First-principles data

With optB88-vdW//rev-vdW-DF2, we obtain for an adlayer of Cp on Ni/Si-terminated NiSi(111) (surface cell area 1.16 nm²) (remark: not checked against measurements) a mean formation energy per adsorbate at 0.9 per nm², against CH$_{4}$(g) and H$_{2}$(g) of 4.32 eV, a mean formation energy per adsorbate at 1.7 per nm², against CH$_{4}$(g) and H$_{2}$(g) of 4.37 eV, a mean formation energy per adsorbate at 2.6 per nm², against CH$_{4}$(g) and H$_{2}$(g) of 4.38 eV and a mean formation energy per adsorbate at 5.2 per nm², against CH$_{4}$(g) and H$_{2}$(g) of 5.56 eV.
With optB88-vdW//rev-vdW-DF2, we obtain for an adlayer of N(CH3)2 on Al-terminated RuAl(100) (1.07 nm² cell) (remark: not checked against measurements) a ΔE$_{f}$ per adsorbate at θ = 0.9 nm⁻² (ref. CH$_{4}$(g), NH$_{3}$(g), H$_{2}$(g)) of 0.73 eV, a ΔE$_{f}$ per adsorbate at θ = 1.9 nm⁻² (ref. CH$_{4}$(g), NH$_{3}$(g), H$_{2}$(g)) of 0.69 eV, a ΔE$_{f}$ per adsorbate at θ = 2.8 nm⁻² (ref. CH$_{4}$(g), NH$_{3}$(g), H$_{2}$(g)) of 0.66 eV, a ΔE$_{f}$ per adsorbate at θ = 3.7 nm⁻² (ref. CH$_{4}$(g), NH$_{3}$(g), H$_{2}$(g)) of 0.75 eV, a ΔE$_{f}$ per adsorbate at θ = 4.7 nm⁻² (ref. CH$_{4}$(g), NH$_{3}$(g), H$_{2}$(g)) of 0.79 eV and a ΔE$_{f}$ per adsorbate at θ = 5.6 nm⁻² (ref. CH$_{4}$(g), NH$_{3}$(g), H$_{2}$(g)) of 1.11 eV.